Simulation summary

Task: estimate the rVV10 result for a sheet of Bi2Al2As3Cl3.
Answer: ⟨d_NN⟩ 2.447 Å, thickness t measured between outermost atomic centres 7.850 Å, length of lattice vector a 3.939 Å, length of lattice vector b 6.970 Å and mean radius of the first coordination shell around the chlorine site 2.271 Å

Q: What does HSE03 give for ZnHg5S6 in #6 (at the lattice parameters of CdHg5S6)?
A: The calculated minimum direct band gap is 0.411 eV.